Simulation summary

Calculations on SrV2P4O14 [P-1, triclinic] (-0.75% [010] uniaxial strain) with PBEsol yield a net magnetic moment μ of 0.19 μB per atom.

With PBEsol, we obtain for ordered Mg0.5Zn0.5Te [P3m1, trigonal] ((0001) biaxial strain, ε = -1.6%) a computed smallest valence-to-conduction band gap at the same k-point of 1.326 eV.